At the MACE-MPA-0 (machine-learned potential) level, Ca$_3$MgO$_4$ [No. 47] shows a volume of 13.1 A^3/atom. According to Stillinger-Weber (force field), Cd5HgSe3Te3 [P3m1] (remark: without LO-TO splitting) has a top zone-centre optical mode of 242 cm⁻¹. According to HSE06, LaInF$_6$ [No. 225] (+1% isotropic strain within the (001) plane) has a theoretical E$_g$ of 8.08 eV. At the r2SCAN level, Sr2Ca2Mg2Sb3As [Cm] shows a volume of 30.7 A^3/atom.